Calculated properties

Q: What does M06-2X give for Ag₃Hg₂In₃Te₈ [#81]?
A: The computed width of the largest electronic gap close to E_F is 3.024 eV and the computed E_gap (HOMO-LUMO) is 3.024 eV.